Calculated properties

## VZnLa2O6 (R-3), neutral vanadium on the La site, 30-atom cell
AM05 results
net spin moment of the cell: 5 μB
largest spin moment on one atom: 1.934 μB